Relaxed structures from a DFT study of the aqueous cleavage of the Si-C bond of Si(OH)2-CH2 in the ring Si(OH)2CH2(SiH2CH2)2 (a cluster model of SiC or SiCO) by HF2⁻; 3 further explicit waters

They can include metastable forms and fragments. Learned potentials proposed many of the starting structures.

The reactants' complex (3 C, 2 F, 19 H, 5 O and 3 Si atoms, charge -1, singlet), relaxed in B3LYP-D4 in a continuum of water:
32
pbc="F F F"
O -0.513 0.873 -0.48
Si 0.223 -0.468 0.165
O -0.786 -1.155 1.292
C 1.828 0.124 0.887
Si 3.055 0.739 -0.394
C 3.303 -0.576 -1.708
Si 1.717 -1.211 -2.484
C 0.523 -1.754 -1.141
F -2.933 2.036 2.114
F -1.773 0.386 3.193
O -3.249 -1.845 0.212
O -0.673 3.233 1.048
O -3.215 0.894 -0.355
H -1.507 0.862 -0.549
H -1.105 -0.586 2.038
H 1.639 0.913 1.635
H 2.298 -0.725 1.416
H 4.354 1.082 0.25
H 2.542 1.987 -1.025
H 3.808 -1.435 -1.229
H 3.98 -0.2 -2.494
H 1.096 -0.133 -3.302
H 2.009 -2.342 -3.408
H -0.436 -2.057 -1.595
H 0.949 -2.649 -0.651
H -2.348 1.191 2.684
H -2.376 -1.727 0.654
H -3.851 -2.135 0.914
H -1.502 2.943 1.481
H -0.461 2.469 0.47
H -3.219 1.325 0.53
H -3.377 -0.059 -0.168

The products' complex (3 C, 2 F, 19 H, 5 O and 3 Si atoms, charge -1, singlet), relaxed in B3LYP-D4 in a continuum of water:
32
pbc="F F F"
O -0.135 0.298 -2.397
Si -0.372 0.399 -0.787
O -0.043 1.855 -0.147
C -2.079 -0.125 -0.355
Si -2.634 0.105 1.425
C -1.481 -0.69 2.667
Si -1.462 -2.562 2.762
C -0.936 -3.394 1.172
F 0.692 -0.65 -0.112
F 2.272 2.83 -0.316
O 2.32 0.859 -3.291
O 3.446 0.531 -0.747
O 2.218 3.58 -2.798
H 0.883 2.262 -0.213
H 2.315 1.847 -3.271
H -2.196 -1.187 -0.632
H -2.777 0.445 -0.994
H -2.749 1.563 1.706
H -3.999 -0.471 1.581
H -1.766 -0.318 3.668
H -0.453 -0.331 2.481
H -0.544 -2.983 3.86
H -2.825 -3.034 3.142
H 0.062 -3.045 0.864
H -1.641 -3.172 0.356
H -0.897 -4.487 1.306
H 3.048 1.417 -0.523
H 0.771 0.502 -2.772
H 2.272 3.365 -1.823
H 2.843 -0.112 -0.341
H 2.821 0.626 -2.474
H 3.024 4.08 -2.996

An intermediate (3 C, 2 F, 19 H, 5 O and 3 Si atoms, charge -1, singlet), relaxed in B3LYP-D4 in a continuum of water:
32
pbc="F F F"
O 2.457 0.243 -0.018
Si 0.781 0.486 0.235
O 0.481 -0.336 -1.397
C -0.2 -0.824 1.178
Si -1.642 -0.14 2.154
C -2.558 1.192 1.202
Si -1.492 2.633 0.647
C -0.032 2.074 -0.38
F 1.194 1.291 1.774
F 1.469 0.574 -3.353
O 1.115 -3.053 -1.495
O 3.502 -2.217 -0.48
O -2.142 -0.434 -2.207
H 2.978 0.63 0.702
H 0.68 -1.302 -1.409
H 0.479 -1.311 1.9
H -0.579 -1.611 0.507
H -1.179 0.426 3.452
H -2.594 -1.238 2.502
H -2.998 0.727 0.302
H -3.397 1.57 1.813
H -2.331 3.593 -0.131
H -1.03 3.379 1.852
H 0.718 2.884 -0.338
H -0.355 1.984 -1.428
H 1.032 0.174 -2.465
H 2.003 -2.892 -1.089
H 0.608 -3.521 -0.815
H 3.749 -2.58 0.384
H 3.15 -1.309 -0.288
H -1.211 -0.38 -1.877
H -2.657 -0.711 -1.436
